Computed values

crystal & case & method & N–O bond length at the defect [Å] & net μ_spin [μ_B] \\
\hline
C-type yttrium oxide & pair made of a Ca atom occupying an Y lattice site and a N atom occupying an O lattice site (CaY–NO), C1-symmetric defect with net charge +2 & r²SCAN & 1.266 & 2 \\